{"formula": "monoclinic NiP2", "xc": "DFT (LDA)", "computed smallest direct gap [eV]": 0.248, "measured": "optical gap = 0.73 eV (300 K, direct)"}
{"formula": "TaAu2Cu", "sg": "P4/mmm, no. 123", "xc": "DFT-PBEsol", "volume [Å³ per atom]": 16}
{"formula": "NbH", "sg": "Cccm", "xc": "DFT (r2SCAN)", "remark": "without LO-TO splitting", "highest zone-center phonon [cm⁻¹]": 1492}
{"formula": "Zr3PtPd2Al3", "sg": "P-62m", "xc": "PBEsol+DMFT", "computed band gap [eV]": 0.0}